Computed values

Crystal; Space group; Case; Method; Remark; Surface energy [J/m2]
bismuth antimonide(11-20) slab; R3m; film 9.0 angstroms in thickness; LAK; doubtful: it includes the strain energy of another functional's geometry; 0.25
beta-molybdenum monoboride(001) slab; -; film 10.7 angstroms in thickness; MACE-MPA-0 (machine-learned potential); -; 3.36
lanthanum yttriate(11-20) slab; P3m1; film 7.6 angstroms in thickness; WC; doubtful: it includes the strain energy of another functional's geometry; 1.24
KLaHf2O6(100) slab; I-42m; film 8.5 angstroms in thickness; PBE; doubtful: it includes the strain energy of another functional's geometry; 1.16
yttrium monoaluminate(11-20) slab; R-3c; film 10.5 angstroms in thickness; PBEsol; -; 1.44
Ti4CN(100) slab; I-4m2; film 4.2 angstroms in thickness; PBEsol; -; 2.06
La2Sb(100) slab; I4/mmm; film 4.6 angstroms in thickness; PBE; doubtful: it includes the strain energy of another functional's geometry; 0.87
TiVMnFe(110) slab; P4mm; film 8.1 angstroms in thickness; PBE; doubtful: it includes the strain energy of another functional's geometry; 2.75
CoNi4Al5(110) slab; P4/m; film 4.6 angstroms in thickness; EAM (force field); -; 2.53
Pd2Ni3(100) slab; C2/m; film 11.0 angstroms in thickness; PBEsol; -; 2.24
MoP; P-6m2; (11-20) surface, 11.2 Å film; PW91; doubtful: it includes the strain energy of another functional's geometry; 2.36
NaNbSeS; P-6m2; (11-20) surface, 5.1 Å film; PBE; doubtful: it includes the strain energy of another functional's geometry; 0.95
wurtzite boron monophosphide(11-20) slab; -; film 4.8 angstroms in thickness; PBE+D4; -; 2.20
cerussite (PbCO3); Pnma; (010) surface, 10.5 Å film; PBEsol; doubtful: it includes the strain energy of another functional's geometry; 0.35
CrB-type strontium monosilicide(001) slab; -; film 6.1 angstroms in thickness; PBEsol; doubtful: it includes the strain energy of another functional's geometry; 0.84
yttrium hypocarbide electride(11-20) slab; R-3m; film 5.3 angstroms in thickness; r2SCAN; -; 1.50